Simulation summary

RuTa2 in P4/mmm, (110)-oriented surface, 4.5 Å film
functional: DFT (PBEsol)
computed VBM–CBM gap: 0.00 eV